Computed values

HSE06 on r2SCAN geometries predicts that an In atom (bonded to 5 O; 3.74 Å from the defect) at interstitial H (charge -1; as H on metal; nearest metals Zn at 1.6 Å, Zn at 2.6 Å, Ga at 2.7 Å, Zn at 3.1 Å and In at 3.1 Å) in a-InGaZnO₄ at a low density of 5.24 g/cm³ (remark: such values missed their lab check, which had only other elements; a learned potential made the glass; usually not the lowest form at this charge) has a ¹¹⁵In NQCC (C_Q) of 207 MHz.
r2SCAN on r2SCAN+rVV10 geometries gives an In atom (in C6H20InN3; bonded to 3 N, and to 2 O of the surface) of reacted In(NMe2)3 (turned into C6H20InN3 (with H2 from the slab, on O)) on α-cristobalite SiO₂(101) surface with 4.9 single silanol groups per nm² (surface coverage 0.61 nm⁻²) (remark: other products may be lower) a ground-state Bader charge of In of 1.81 e, a final-state Bader charge of In, including the core-hole charge of 2.21 e and an extra electrons in the adsorbate's Bader volumes with the core hole relative to the ground state (overestimate of charge transfer) of 0.23.